Formula	Symmetry	Case	Method	Remark	Result
bond-breaking step that turns adsorbed CHOH into adsorbed COH plus hydrogen adatom on Al/Ni-terminated NiAl(110)	-	-	r2SCAN+rVV10//rev-vdW-DF2	the same calculation in rev-vdW-DF2 missed its lab check	E$_a$ from the adsorbed reactant 0.71 eV
gaseous As(vinyl)3	-	name: trivinylarsine	B2GP-PLYP-D3(BJ)//ωB97X-D3(BJ)	not checked against measurements	vertical ionization energy 8.58 eV; IP_ad 7.84 eV
reaction TaCl5(g) + 9/2 SiH4(g) → TaSi2(s) + 5/2 SiCl2(g) + 9 H2(g)	-	-	optB88-vdW//rev-vdW-DF2	this method missed its lab check, putting depositions too far uphill	reaction energy (electronic) 2.30 eV; reaction free energy ΔG(T = 200 °C, p$_i$ = 1 bar for each gas) -1.47 eV; reaction free energy ΔG(T = 300 °C, p$_i$ = 1 bar for each gas) -2.18 eV; reaction free energy ΔG(T = 400 °C, p$_i$ = 1 bar for each gas) -2.90 eV
heavily doped Ge (Fd-3m) with In substituting for 0.463% of the host atoms (2.0×10²⁰ cm⁻³)	-	neutral dopants arranged periodically, fixed undoped r2SCAN cell, without spin-orbit interaction, E$_c$ evaluated at L	LAK on r2SCAN geometries	not checked against measurements	p/N$_A$ 1
the reaction Mo((CH3)3CN)2(HN(CH3)2)(N(CH3)2)(NH)* → Mo((CH3)3CN)2(N(CH3)2)(NH)* + HN(CH3)2* on Mo/N-terminated β-Mo2N(001)	-	-	harmonic transition-state theory on r2SCAN+rVV10//rev-vdW-DF2	the same calculation in rev-vdW-DF2 missed its lab check on barriers	log₁₀ of the forward rate constant k$_f$ (s⁻¹) at 200 °C 12.0; log₁₀ of the forward rate constant k$_f$ (s⁻¹) at 300 °C 12.2; log₁₀ of the forward rate constant k$_f$ (s⁻¹) at 400 °C 12.4
α-cristobalite SiO2(101) with 4.9 OCH3 per nm²	-	recoil ejection of CH3 from the surface, kick along the outward normal to the group CH3 as a whole, which has 1 C-O bond to the surface and whose C lies 1.02 Å below the highest atom, 1.63 nm² cell at 0 K, one trajectory after a recoil of 6.186 eV	r2SCAN molecular dynamics	-	z(6.09 fs) − z(0) for CH$_3$ 0.520 angstrom; z(13.88 fs) − z(0) for CH$_3$ 1.05 angstrom; z(23.36 fs) − z(0) for CH$_3$ 1.52 angstrom; z(38.75 fs) − z(0) for CH$_3$ 2.01 angstrom; z(65.75 fs) − z(0) for CH$_3$ 2.50 angstrom; z(109.25 fs) − z(0) for CH$_3$ 3.01 angstrom
the gas-phase dissociation MoBr3⁺ → MoBr2⁺ + Br	-	-	ωB97M-V//ωB97X-D3(BJ)	not checked against measurements	reaction energy for dissociation at 0 K 2.89 eV
MoC	P-6m2	Al migration by the vacancy mechanism, on Mo's site, paired with a vacancy of Mo	PBEsol on r2SCAN geometries	not checked against measurements; activation energies built on it missed their lab check	migration barrier within the (001) plane 2.78 eV; upper limit on the migration energy for diffusion in all three dimensions 3.51 eV; highest transition-state energy among the impurity hops, referenced to the ground-state impurity–vacancy complex 1.06 eV
sapphire (alumina)	-	V$_\text{O}$–N$_\text{O}$, charge +3, atom: Al with 3 O at 1.75 to 1.76 Å and 1 N at 1.80 Å, 1.8 Å from the defect	HSE06 ΔSCF on r2SCAN geometries	such values missed their lab check, which had only other elements	Al 2p core-level shift relative to the perfect crystal 0.75 eV
gas-phase dissociative electron attachment e⁻ + iPrCpH → C5H5⁻ (SMILES [C]1=CC=CC1) + iPr	-	parent molecule: 1-isopropylcyclopentadiene	PBE0-D3(BJ)//ωB97X-D3(BJ)	not checked against measurements	minimum energy thermochemically required for the reaction at 0 K 3.22 eV
breaking of the Si–O bond by aqueous H$_3$PO$_4$ in a Si(NHSiH$_3$)(OSiH$_3$)(OH)-OSiH$_3$ cluster representing silicon oxynitride	-	associative pathway, 3 additional explicit waters, etchant concentration 1 mol/L	ωB97M-V/SMD//B3LYP-D4	this method missed its lab check; no saddle was found, so a constrained structure stands in for it	relative electronic energy of TS1 (Si–O bond forming, separated reactants = 0) -17.4 kJ/mol
non-crystalline In–Ga–Zn oxide with [In]:[Ga]:[Zn] = 2:1:2	-	O atom (bonded to 2 In and 1 Ga; to 3 In and 1 Ga without the defect; 2.84 Å from the defect) at an O vacancy holding one H (charge +1; as H on metal; the missing O was bonded to 1 In, 1 Ga and 1 Zn; nearest metals Ga at 1.8 Å, Zn at 1.9 Å, In at 2.2 Å, In at 3.5 Å and Ga at 3.5 Å)	r2SCAN	not checked against measurements; a learned potential made the glass; without the cell's charged background, about 0.2 eV higher per unit of positive charge; with the core hole its sign may differ	O 1s binding energy shift in the initial-state approximation, relative to the O mean in the pristine film 0.26 eV; initial-state O 1s core-level binding energy shift relative to the same atom in the defect-free structure 0.10 eV
product-side complex on the gas-phase pathway from HF + Si(OCH$_3$)(OSiH$_3$)$_3$ to CH$_3$OH + SiF(OSiH$_3$)$_3$	-	singlet; second reactant: a molecular model of a methoxy group; surface modeled: silica	ωB97M-V//ωB97X-D3(BJ)	not checked against measurements	relative enthalpy at 298 K (vs. separated reactants) -66.0 kJ/mol
4H-silicon carbide	-	Ni$_\text{i}$, 4H polytype, charge +2, spin 1, about C3v symmetry, nucleus: Ni with 6 C at 2.08 to 2.26 Å and 6 Si at 2.15 to 2.56 Å, part of the defect and with the most spin	PBEsol on HSE06 geometries	-	net unpaired spin inside the atomic Voronoi polyhedron 0.992 electrons
nitrogen-on-oxygen substitutional defect in amorphous indium-gallium-zinc oxide (In:Ga:Zn molar ratio of 3:2:1)	-	oxygen position formerly bound to one gallium (1.97 Å) and three indium atoms (2.12, 2.19, 2.22 Å)	HSE06 (relaxed in HSE06)	a learned potential made the glass; not checked against measurements, and a related check on crystals missed; one site in one model	(+1/0) defect level below the bottom of the conduction band 1.11 eV; (0/−1) defect level below the bottom of the conduction band 0.63 eV; (+1/−1) defect level above the top of the valence band 1.62 eV; (+1/0) defect level above the top of the valence band 1.38 eV; (0/−1) defect level above the top of the valence band 1.86 eV
initially bare Ru(0001), after adsorbing 11.9 N per nm²	-	0.76 nm² cell	r2SCAN+rVV10	a rebuilt layer, which a real surface needn't reach; this method missed its lab check on level shifts	Φ 5.80 eV; change in work function from the unmodified surface 0.73 eV
clean (0001) surface of cobalt	-	reaction Ru(tmm)(CO)3 → C7H5O3Ru* + H* (by C-H scission; Ru(tmm)(CO)3 = tricarbonyl(trimethylenemethane)ruthenium) at a full inhibitor layer of aniline (bound by aniline → C6H6N* + ½ H2; 2.0 per nm²), less one molecule per cell,, supercell area of 1.47 nm²	r2SCAN+rVV10	not checked against measurements; other bonds change too; the inhibitors move aside, over an unknown barrier; the top may be a constrained point on the way into the layer	ΔE‡ relative to the separated reactants 0.02 eV; shift of the transition-state energy by the inhibitor, inhibited less uninhibited surface, each at its best site 2.41 eV
clean (110)-oriented GaAs surface	-	C atom (in C2H5Zn; bonded to 3 H and C) of reacted ZnEt2 (split into C2H5Zn (on As) and C2H5 (on Ga)), coverage = 0.74/nm2	r2SCAN ΔSCF on r2SCAN+rVV10 geometries	its lab check passed, but had no case like this; other products may be lower	C 1s XPS peak position on a binding-energy scale zeroed at the adsorbate-free surface's vacuum level and calibrated with one measured line 289.34 eV
h-BN (monolayer, free-standing), defect: H_N	-	-	r2SCAN+rVV10	-	charge state with the lowest formation energy at midgap E$_F$ 0.00 e
Hf$_{0.5}$Zr$_{0.5}$O$_2$ (polar orthorhombic, Pca2_1) co-doped with Ga on 6.25% and Sc on 6.25% of cation sites, with charge-compensating vacancies on 3.12% of the O sublattice	-	stress-free, one Hf$_{14}$Zr$_{14}$Ga$_2$Sc$_2$O$_{62}$ SQS, monodomain, 1 = long axis, 3 = polarization direction with fluorite as the nonpolar reference	r2SCAN	not checked against measurements; a more distorted form of the stress-free polar phase is lower	stiffness tensor element c$_{44}$ 72 GPa; stiffness tensor element c$_{55}$ 57 GPa; stiffness tensor element c$_{66}$ 92 GPa
a free-standing (110) film of 6 cation layers cut from tetragonal (P42/nmc) Hf0.5Zr0.5O2	-	indexed on a 3.6 × 3.6 × 5.2 Å cell, Hf and Zr in alternate planes, with 2 × (O replaced by NH) on each face per 26 Å² cell	r2SCAN on r2SCAN+rVV10 geometries	not checked against measurements; it may have no barrier to the lower form; sensitive to the arrangement of H; only metastable	abs(E$_{vac}$(top face) − E$_{vac}$(bottom face)) 0.01 eV
gas-phase reaction TeCl(hmds) → TeCl + hmds	-	hmds: bis(trimethylsilyl)amido	PBE0-D3(BJ)	not checked against measurements; spin-orbit coupling is treated only roughly	bond dissociation energy at 298 K (as an enthalpy) 252.1 kJ/mol; ΔS$_{rxn}$ at 298 K and 1 bar 191 J/(mol K)
gas-phase reaction NbF5(PMe3) → NbF5 + PMe3	-	-	a collision-limit estimate on PBE0-D3(BJ)	not checked against measurements	upper-limit estimate of log10(k$_∞$ / s⁻¹) at T = 200 °C 5.0; upper-limit estimate of log10(k$_∞$ / s⁻¹) at T = 300 °C 7.1; upper-limit estimate of log10(k$_∞$ / s⁻¹) at T = 400 °C 8.6
monoclinic HfO2	P21/c	Pd on Hf's site, net spin 1 μB at charge +1 and 0 μB at charge 0	HISS + one-dimensional multiphonon theory with HSE06 coupling	the host also self-traps holes; such values missed their lab check badly, and real capture can be far faster	direct non-radiative multiphonon capture cross-section for holes at 300 K, defect initially in charge state 0 8.8e-15 cm²
am-Ga$_2$O$_3$	-	Ga atom (bonded to 5 O; 3.74 Å from the defect) at interstitial H (charge -1; as H on metal; nearest metals Ga at 1.6 Å, Ga at 2.2 Å, Ga at 2.5 Å, Ga at 2.6 Å and Ga at 3.2 Å)	r2SCAN	not checked against measurements; a learned potential made the glass; usually not the lowest form at this charge; includes a lasting rearrangement of the glass; without the cell's charged background, about 0.2 eV higher per unit of positive charge; with the core hole its sign may differ	Ga 1s binding energy shift in the initial-state approximation, relative to the Ga mean in the pristine film 0.02 eV; initial-state Ga 1s core-level binding energy shift relative to the same atom in the defect-free structure -0.13 eV
H$_2$ on N(CH$_3$)$_2$-covered, Al-terminated θ-CuAl$_2$(001) (N(CH$_3$)$_2$ coverage 4.8 nm⁻²)	-	A = 1.46 nm²	rev-vdW-DF2	this method missed its lab check on clean surfaces; the surface itself rearranges; the search may have missed a lower arrangement of the layer	adsorption energy E$_{ads}$ (negative = bound) -0.06 eV; E$_{ads}$ − E$_{ads}$(clean surface), positive if weaker -0.01 eV
lithium and zirconium co-doped zinc blende GaN, 4.17 at.% Li and 8.33 at.% Zr on the cation sublattice	-	relaxed lattice parameters and positions (zero stress), one Ga$_{42}$Zr$_4$Li$_2$N$_{48}$ SQS, no configurational averaging	r2SCAN+rVV10	-	mean Bader net atomic charge on gallium 1.64 e; mean Bader net atomic charge on lithium 0.87 e; mean Bader net atomic charge on zirconium 2.28 e; mean Bader net atomic charge on nitrogen -1.66 e
adsorbed N$_2$ on hydroxylated bixbyite-type Y$_2$O$_3$(111), 3.1 bridging OH/nm²	-	molecular adsorption, coverage 0.52 nm⁻²	ωB97M-V//r2SCAN+rVV10	not checked against measurements	adsorption energy (negative if bound) -0.25 eV
amorphous In-Ga-Zn oxide (In:Ga:Zn = 1:3:2)	-	Ga atom (bonded to 4 O at 1.80 to 1.88 Å) (the higher in coupling of 2 such), defect-free, quenched sample 5	r2SCAN	such values missed their lab check; a learned potential made the glass	⁷¹Ga C_Q 17.3 MHz; asymmetry η$_Q$ of the quadrupole coupling tensor 0.35
otherwise H-covered Si(110)	-	loss peak (mostly the Si-H stretch of SiH bonded to three Si; the higher in wavenumber of 2 such) in the infrared difference spectrum (after less before, reacting groups only, field normal to the surface, 20 cm-1 line width) of the step SiHCl3(g) → SiHCl2* + Cl* (at two bonded surface atoms (bare Si and bare Si)), 1.3 nm² cell	r2SCAN+rVV10	the product may have lower forms	ν̃_harm 2155 cm⁻¹
the gas-phase dissociation GeFBr2 → GeFBr + Br	-	-	ωB97M-V//ωB97X-D3(BJ)	not checked against measurements	BDE(0 K) 1.20 eV
bond scission of adsorbed CHCHCHCHCCH that gives CHCCHCHCCH* and H* on molybdenum (111)	-	-	rev-vdW-DF2	this method missed its lab check	E$_a$ from the adsorbed reactant 0.15 eV